r²SCAN (CP2K, on a learned potential's structure) run on B migration along Si²⁺-O-Si³⁺ at a rough Si(001)/SiO₂ interface under +6.0% strain (across site 30, Si-O-Si angle 171°) finished: energy change in the hop = 0.351 eV, migration barrier = 0.932 eV
OrbMol (a learned potential, on PBE0 structures) run on H₃Ge-OH bond activation by insertion of SiHCl finished: binding energy of the complex = 80.58 kJ/mol, insertion barrier = -54.53 kJ/mol, reaction energy = -264.20 kJ/mol
PET-MAD (a learned potential) run on beryllium migrating along Si⁰-Si²⁺-O (entry 21, with 2.35 Å Si-Si bond and 142° Si-O-Si angle) at the model B interface between (001) silicon and SiO₂ at a strain of -1.5% finished: energy change in the hop = -0.507 eV, migration barrier = 0.303 eV
the mean of r²SCAN and BEEF-vdW run on chemisorbed oxygen on Ti(0001) dosed at 350 K with 1.5 L of O₂ finished: adsorption energy of the last O atoms = -6.08 eV, mean O adsorption energy = -6.07 eV
OrbMol (a learned potential, on PBE0 structures) run on H₃C-SiH₃ bond activation by insertion of Si(SiH₃)₂ finished: insertion barrier = 27.72 kJ/mol, reaction energy = -214.13 kJ/mol, singlet-triplet gap of the attacker = 49.35 kJ/mol
r²SCAN (VASP, relaxed, k points: 4, spin orbit: False) run on silicon contacted by amorphous Ti₀.₅₀Si₀.₅₀ (sample 11) with Sb in place of Si at site 1 of plane 4 (4 neighboring Si atoms) finished: segregation energy from the bulk = 0.12 eV, shift of the electron barrier = -0.425 eV, volume added by the dopant = 8.29 Å³
PET-MAD (a learned potential) run on O2 on a monolayer of Rh on Au(111), with oxygen at 3/8 ML, away from the pair finished: O2 dissociation barrier = 0.00 eV, O2 dissociative adsorption energy = -6.42 eV
PET-OMATPES (a learned potential) run on a Σ5(310) grain boundary in Co, second form, with B in hole 1 and B in hole 3 finished: segregation energy per defect = -1.55 eV, boundary energy = -0.776 J/m², excess volume = 0.790 Å
CCSD(T) (Psi4, jul-cc-pV(D+d)Z) run on H₃Si-SiH₃ bond activation by insertion of Al(SiH₃) finished: insertion barrier = 62.58 kJ/mol, reaction energy = -109.44 kJ/mol, singlet-triplet gap of the attacker = 137.40 kJ/mol
r²SCAN (VASP, unrelaxed) run on phosphorus interstitial at site 1 (1 Ti, 2 Ge and 4 Si neighbours) in an amorphous Ti₀.₅₀(Si,Ge)0.50 contact layer on Si₀.₅Ge₀.₅ (sample 14) finished: segregation energy from the bulk = 2.53 eV, shift of the electron barrier = 0.0777 eV
HSE06 (Psi4) run on Cl₃Si-PH₂ bond activation by insertion of SiF₂ finished: binding energy of the complex = 9.96 kJ/mol, insertion barrier = 66.06 kJ/mol, reaction energy = -125.26 kJ/mol
r²SCAN (our DFT code, four layers) run on O-covered Ir(111) under a strain of +2.5% finished: O adsorption energy at 1/4 ML = -2.02 eV, O adsorption energy from 1/4 to 1/2 ML = -1.56 eV, O adsorption energy from 1/2 to 1 ML = -0.939 eV